Task: estimate the r²SCAN+rVV10 result for a surface O atom (bonded to Si, and to Hf of the adsorbate; 0.3 Å below the adsorbate-free surface's top heavy atom) beside the adsorbed product of the step O-Hf(NEtMe)3* + MeNH2 → O-Hf(NHMe)(NEtMe)2* + HNEtMe (earlier: Hf(NEtMe)4 binds at O-H and loses NEtMe as HNEtMe) on hydroxylated α-cristobalite SiO2(101) (single silanols, 4.9 OH/nm²) (surface coverage 0.61 nm⁻²) (remark: the product may have lower forms).
Answer: O-Si bond distance 1.59 angstrom and O–Hf bond length to the adsorbate 1.98 angstrom